DFT results

| formula | system | method | remark | binding energy of the Sb 3d5/2 photoemission line (zero at the Fermi level, calibrated using one measured line) [eV] |
|---|---|---|---|---|
| bare Cu(111) | Sb atom (bonded to 3 Cu of the surface) of reacted SbBr3 (split into Sb (on Cu) and 3 × Br (on Cu)), coverage 1.14 per nm² | r2SCAN ΔSCF on r2SCAN+rVV10 geometries | its lab check passed, but had no case like this; its calibration, in a metal, may not carry over; other products may be lower | 526.92 |